Br5 Cl1 Sn2 Sr1 (Cm), keeping the SrPb$_{2}$Br$_{5}$Cl lattice by r2SCAN => average nearest-neighbor distance ⟨d$_{NN}$⟩ 2.909 Å, average distance from the Sn site to its 7 nearest neighbors 3.119 Å
Ba1 Cu1 Ge2 (R$\bar{3}$m), keeping the BaPdGe$_{2}$ lattice by r2SCAN => average nearest-neighbor distance ⟨d$_{NN}$⟩ 2.782 Å, average distance from the Cu site to its 6 nearest neighbors 2.596 Å
Cr2 N3 V4 (C2), keeping the Nb$_{2}$V$_{4}$N$_{3}$ lattice by PBEsol => average nearest-neighbor distance ⟨d$_{NN}$⟩ 2.005 Å, average distance from the Cr site to its 3 nearest neighbors 2.036 Å
Lu1 O4 Ta1 (P2/c), uniaxial [010] strain of +2.4%, laterally clamped by HSE06 => average nearest-neighbor distance ⟨d$_{NN}$⟩ 1.974 Å, smallest first-neighbour distance of lutetium 2.206 Å, maximum first-shell Lu–neighbour separation r$_{max}$ 3.089 Å
Mo2Pd5Ir (Amm2), +2.25% shear strain between [100] and [001] by r2SCAN => average nearest-neighbor distance ⟨d$_{NN}$⟩ 2.670 Å, smallest first-neighbour distance of molybdenum 2.650 Å, maximum first-shell Mo–neighbour separation r$_{max}$ 2.805 Å
Ba2 Ga1 Pd3 (Pmm2), keeping the Ba$_{2}$Au$_{3}$Ga lattice by r2SCAN => average nearest-neighbor distance ⟨d$_{NN}$⟩ 2.874 Å, average distance from the Pd site to its 3 nearest neighbors 2.786 Å
Nb2 Ti1 (Fd$\bar{3}$m), keeping the TiW$_{2}$ lattice by r2SCAN => average nearest-neighbor distance ⟨d$_{NN}$⟩ 2.781 Å, average distance from the Nb site to its 6 nearest neighbors 2.630 Å
Al2 Hf1 Ru1 (F$\bar{4}$3m), keeping the TiRuAl$_{2}$ lattice by r2SCAN => average nearest-neighbor distance ⟨d$_{NN}$⟩ 2.649 Å, average distance from the Hf site to its 8 nearest neighbors 2.649 Å
K1 Nb1 O3 (Amm2), +2.4% (001) biaxial strain, out-of-plane dimension fixed by r2SCAN => average nearest-neighbor distance ⟨d$_{NN}$⟩ 2.077 Å, smallest first-neighbour distance of potassium 2.749 Å, maximum first-shell K–neighbour separation r$_{max}$ 2.993 Å
Cl1 Na1 (Cmcm), keeping the InCl lattice by r2SCAN+rVV10 => average nearest-neighbor distance ⟨d$_{NN}$⟩ 2.712 Å, average distance from the Na site to its 5 nearest neighbors 2.985 Å
wurtzite CdS (P6$_{3}$mc), uniaxial [0001] strain of +2%, laterally clamped by r2SCAN => average nearest-neighbor distance ⟨d$_{NN}$⟩ 2.560 Å, smallest first-neighbour distance of sulfur 2.560 Å, maximum first-shell S–neighbour separation r$_{max}$ 2.572 Å
Al4 As1 In1 Sb4 (R3m), keeping the GaAl$_{4}$AsSb$_{4}$ lattice by r2SCAN => average nearest-neighbor distance ⟨d$_{NN}$⟩ 2.595 Å, average distance from the In site to its 4 nearest neighbors 2.672 Å
C4 Ge1 Mo1 W2 (P3m1), keeping the W$_{2}$MoSiC$_{4}$ lattice by r2SCAN => average nearest-neighbor distance ⟨d$_{NN}$⟩ 1.970 Å, average distance from the Ge site to its 4 nearest neighbors 1.944 Å
Ta3InC (Cmcm) by r2SCAN => average nearest-neighbor distance ⟨d$_{NN}$⟩ 2.300 Å, a-axis length 3.065 Å, b 11.41 Å, cell parameter along the c axis 9.172 Å, average distance from the In site to its 8 nearest neighbors 2.946 Å
As1 Ca1 N1 Zn1 (P4/nmm), keeping the CaNiAsN lattice by r2SCAN => average nearest-neighbor distance ⟨d$_{NN}$⟩ 2.040 Å, average distance from the Zn site to its 8 nearest neighbors 2.501 Å
Ba1 Mo1 O4 (Cmcm), keeping the SrMoO$_{4}$ lattice by PBEsol => average nearest-neighbor distance ⟨d$_{NN}$⟩ 1.899 Å, average distance from the Ba site to its 8 nearest neighbors 2.649 Å
Al4 As1 Se3 (I4/mmm), keeping the Al$_{4}$AsS$_{3}$ lattice by r2SCAN => average nearest-neighbor distance ⟨d$_{NN}$⟩ 2.558 Å, average distance from the Se site to its 6 nearest neighbors 2.595 Å
Al1 Lu1 O8 Ta2 (Imm2), keeping the ScAlTa$_{2}$O$_{8}$ lattice by HSE06 => average nearest-neighbor distance ⟨d$_{NN}$⟩ 1.942 Å, average distance from the Lu site to its 6 nearest neighbors 2.134 Å
ordered Cd$_{0.25}$Zn$_{0.75}$S (P$\bar{4}$m2), keeping the CdZn$_{3}$Se$_{4}$ lattice by HSE06 => average nearest-neighbor distance ⟨d$_{NN}$⟩ 2.497 Å, average distance from the S site to its 4 nearest neighbors 2.518 Å
Fe2 Mn1 N1 Zn1 (P4/mmm), +2% (110) biaxial strain, out-of-plane dimension fixed by r2SCAN => average nearest-neighbor distance ⟨d$_{NN}$⟩ 2.085 Å
B1 H1 S1 (P2$_{1}$/m), keeping the BSF lattice by HSE06+D3 => average nearest-neighbor distance ⟨d$_{NN}$⟩ 1.438 Å, H-site bond distance averaged over the first neighbor shell 1.191 Å
As1 Cd1 I1 Sr1 (R$\bar{3}$m), keeping the SrZnAsI lattice by r2SCAN+D3(BJ) => average nearest-neighbor distance ⟨d$_{NN}$⟩ 2.900 Å, average distance from the Cd site to its 4 nearest neighbors 2.697 Å
Al3 Cu1 P2 Se2 (P$\bar{4}$m2), keeping the CuGa$_{3}$P$_{2}$Se$_{2}$ lattice by r2SCAN => average nearest-neighbor distance ⟨d$_{NN}$⟩ 2.382 Å, average distance from the Al site to its 4 nearest neighbors 2.386 Å
V6CN5 (Amm2), on the lattice of Ta6CN5 by r2SCAN => average nearest-neighbor distance ⟨d$_{NN}$⟩ 2.018 Å, V-site bond distance averaged over the first neighbor shell 2.150 Å
Au1 Cs1 F6 (R$\bar{3}$m), +1% (0001) biaxial strain, out-of-plane dimension fixed by HSE06 => average nearest-neighbor distance ⟨d$_{NN}$⟩ 2.065 Å, smallest first-neighbour distance of gold 1.896 Å, maximum first-shell Au–neighbour separation r$_{max}$ 1.896 Å
Al2 S1 Se2 (Cc), keeping the Ga$_{2}$SSe$_{2}$ lattice by r2SCAN (remark: doubtful: two programs disagree under PBEsol) => average nearest-neighbor distance ⟨d$_{NN}$⟩ 2.282 Å
Ga2 S2 Se1 (Cc) by HSE06 (remark: doubtful: two programs disagree under PBEsol) => average nearest-neighbor distance ⟨d$_{NN}$⟩ 2.277 Å, smallest first-neighbour distance of gallium 2.208 Å
C4 Hf1 Si1 V2 (P3m1), keeping the HfCr$_{2}$SiC$_{4}$ lattice by r2SCAN => average nearest-neighbor distance ⟨d$_{NN}$⟩ 1.903 Å, average distance from the V site to its 4 nearest neighbors 1.916 Å
In4 Ni1 Pd2 (R$\bar{3}$m), keeping the Pd$_{2}$NiSn$_{4}$ lattice by r2SCAN => average nearest-neighbor distance ⟨d$_{NN}$⟩ 2.638 Å, In-site bond distance averaged over the first neighbor shell 2.814 Å
Cd1 P3 Sb1 Sn2 Zn1 (P1), keeping the MgZnSn$_{2}$P$_{3}$Sb lattice by r2SCAN => average nearest-neighbor distance ⟨d$_{NN}$⟩ 2.475 Å, average distance from the Cd site to its 4 nearest neighbors 2.616 Å
LaPd2Pt2Ag (Imm2), on the lattice of SrPd2Pt2Ag by PBEsol => average nearest-neighbor distance ⟨d$_{NN}$⟩ 2.811 Å, average distance from the La site to its 16 nearest neighbors 3.167 Å
Pd1 Ti5 (Cmmm), uniaxial [100] strain of +3%, laterally clamped by r2SCAN => average nearest-neighbor distance ⟨d$_{NN}$⟩ 2.754 Å, smallest first-neighbour distance of palladium 2.712 Å, maximum first-shell Pd–neighbour separation r$_{max}$ 2.790 Å